First-principles data

LDA+SOC gives SnSiGe2 (P3m1) (-3% uniaxial strain along [11-20]) a density of states within about 0.2 eV of the Fermi energy of 0.082 states/eV per atom.